Simulation summary

- C6 Nb2 Si3 W1 in No. 156, uniaxial [1-100] strain of +1%: r²SCAN atomic volume 12.1 A^3/atom